{"compound": "Ba3YNb2O9", "space_group": "P-3m1", "system": "neutral Ba vacancy (site 2 of 2), 30-atom cell, from the pure elements", "method": "r2SCAN+SOC", "energy of formation [eV]": 2.93}
{"compound": "Y₃NO₃", "space_group": "#166", "system": "P on the N site, 1 in every 4 substituted", "method": "r²SCAN", "lattice parameter along the a axis [Å]": 6.833, "c lattice constant [Å]": 16.88, "mean dopant-site bond length (CN = 4) [Å]": 2.624, "change in cell volume per atom [%]": 3.313}
{"compound": "Mn", "space_group": "#225", "method": "HSE", "density of states N(E) averaged over approximately E_F ± 0.4 eV [states/eV per atom]": 0.679}
{"compound": "La5AgPb3", "space_group": "P63/mcm", "method": "SevenNet-0 (machine-learned potential)", "G_Hill [GPa]": 9.02, "polycrystalline Young's modulus (Hill) [GPa]": 25.34, "elastic stiffness constant C11 [GPa]": 62.82, "elastic stiffness constant C12 [GPa]": 45.91, "elastic stiffness constant C13 [GPa]": 34.56, "elastic stiffness constant C33 [GPa]": 49.50}
{"compound": "Sc2IrCrO8", "space_group": "Cmmm", "method": "mBEEF", "density of states N(E) averaged over approximately E_F ± 0.4 eV [states/eV per atom]": 0.363, "spin polarization near the Fermi level [%]": 51.82, "largest atomic spin magnetic moment [μB]": 1.817}
{"compound": "MgY₃N", "system": "(101̄0)-cut slab, around 8 Å thick, {211} surface in the parent cubic setting, substitutional Sc on the outermost Y sites", "method": "r²SCAN", "workfunction [eV]": 3.09}
{"compound": "Mg₄Ag₅Zn", "system": "(110)-cut slab, ca. 9 Å thick, outermost magnesium exchanged for indium", "method": "r²SCAN", "workfunction [eV]": 4.45}
{"compound": "MgScZrIr(110)", "space_group": "#216", "system": "thickness t = 14.1 Å", "method": "GGA-PBEsol", "remark": "doubtful: the cells may differ in a second way, such as a distortion that only some of them made, so their differences needn't come from the stated change", "surface energy σ [J m-2]": 1.03}
{"compound": "PtCuO₂", "space_group": "#166", "method": "r²SCAN", "density of states N(E) averaged over approximately E_F ± 0.4 eV [states/eV per atom]": 0.788}
{"compound": "ZrTi₅(101̄0)", "space_group": "#189", "system": "thickness t = 8.9 Å", "method": "DFT-LDA", "density of states N(E) averaged over approximately E_F ± 0.2 eV [states/eV per atom]": 1.651}
{"compound": "RhInBi(110)", "space_group": "#216", "system": "thickness t = 20.5 Å", "method": "r2SCAN+SOC", "calculated energy band gap [eV]": 0.00}
{"compound": "MgPbSSe(112̄0)", "space_group": "#187", "system": "thickness t = 8.0 Å", "method": "GGA-PBEsol", "conduction band minimum below the vacuum level [eV]": 3.62}
{"compound": "Pt₂In₃", "space_group": "#164", "system": "Pb on the In site (6-fold site), 1 in every 18 substituted", "method": "BLYP", "remark": "doubtful: it includes the strain energy of another functional's geometry", "substitution energy [eV]": 0.77}
{"compound": "Mn₂Pd₆Ag(100)", "space_group": "#12", "system": "thickness t = 8.2 Å", "method": "PBEsol+DMFT", "remark": "not the ground state", "maximum PM-phase persistent d-shell moment [μB]": 4.276, "max. instantaneous d moment [μB]": 4.332}
{"compound": "CsClF₆(112̄0)", "space_group": "#166", "system": "thickness t = 11.4 Å", "method": "HSE", "conduction band minimum below the vacuum level [eV]": 4.45}
{"compound": "Hf₂ScRh₂In₃", "space_group": "#40", "method": "r²SCAN", "remark": "doubtful", "enthalpy of mixing ΔH_mix from the P6̄2m end members Hf₃Rh₂In₃ and Sc₃Rh₂In₃ [meV atom⁻¹]": -3.077}